Within DFT-r2SCAN, the 13 O atoms (those within 4 Å of the defect) at an O vacancy holding two H (charge 0; as two H on metals; the missing O was bonded to 2 Ga and 1 Zn; nearest metals Ga at 1.7 Å, Ga at 1.9 Å, Zn at 2.0 Å, Zn at 3.8 Å and In at 3.9 Å) in amorphous InGaZnO4 (a-InGaZnO4) (remark: not checked against measurements; a learned potential made the glass) is found to have an average initial-state O 1s BE shift vs. the same atoms in the defect-free cell of 0.03 eV.
A surface O atom (bonded to Si, and to Hf of the adsorbate; 0.3 Å below the adsorbate-free surface's top heavy atom) beside the adsorbed product of the step O-HfCl3* + glycol → O-HfCl2(OCH2CH2OH)* + HCl (earlier: HfCl4 binds at O-H and loses Cl as HCl) on α-cristobalite SiO2(101) with 4.9 single silanols per nm² (coverage 0.61 per nm²) was studied in HSE06 ΔSCF on r²SCAN+rVV10 geometries (remark: its lab check passed, but had no case like this; the product may have lower forms), where its oxygen 1s ionisation energy referred to the adsorbate-free surface's vacuum level after calibration against a single measured line equals 537.04 eV and its ΔEB(O 1s) relative to the substrate line equals -0.92 eV.